Calculated properties

Task: estimate the r²SCAN+rVV10 result for In2Po2Te (Cc).
Answer: density 6.81 g/cm³, energy above competing phases 9 meV/atom and cohesive energy 2.85 eV/atom

Task: estimate the DFT-PBE result for PrIrSi (P2₁3).
Answer: density 9.21 g/cm³, energy above competing phases -13 meV/atom and states at Fermi level 0.31 per eV per atom

Q: What does DFT-r2SCAN give for Li₃LaO (P4/nmm)?
A: The density is 2.52 g/cm³, the energy above competing phases is 19 meV/atom, the cohesive energy is 3.51 eV/atom and the states at Fermi level is 0.47 per eV per atom.

Task: estimate the r²SCAN+rVV10 result for Ta₅Ni₁₃Se₂ (Immm) (NM calculation).
Answer: density 11.09 g/cm³, cohesive energy 5.91 eV/atom and states at Fermi level 0.339 per eV per atom

Q: What does DFT-r2SCAN give for Li-aegirine (LiFeSi₂O₆) (C2/c)?
A: The density is 3.40 g/cm³, the energy above competing phases is 10 meV/atom and the cohesive energy is 5.86 eV/atom.

Q: What does DFT-r2SCAN give for Mn₂TiGa (Fm3̄m)?
A: The density is 6.63 g/cm³, the cohesive energy is 3.77 eV/atom and the states at Fermi level is 0.691 per eV per atom.

Task: estimate the r²SCAN+U result for NiCrF₆ (R3̄).
Answer: density 3.99 g/cm³

Task: estimate the DFT-r2SCAN result for Pb₂PtO₆ (Pnnm).
Answer: density 8.56 g/cm³, energy above competing phases 34 meV/atom and cohesive energy 3.97 eV/atom